Simulation summary

r²SCAN predicts that O diffusion in the Σ9 symmetric tilt grain boundary of fcc Au with (221) boundary plane and [11̄0] tilt axis (remark: this method missed its lab check) has an Em of interstitial O along [11̄0] of 0.17 eV and an Em of interstitial O along [114̄] of 0.65 eV. r²SCAN predicts that diffusion of O along the Σ11 (113)[11̄0] symmetric tilt GB in fcc Ag (remark: this method missed its lab check) has an Em of interstitial O along [11̄0] of 0.71 eV and an Em of interstitial O along [332̄] of 0.78 eV.